Simulation summary

Crystal & Symmetry & Method & Theoretical lowest direct bandgap [eV] \\
\hline
ordered BaZr0.5Ti0.5O3 & P4/mmm & DFT (PBE) & 2.378 \\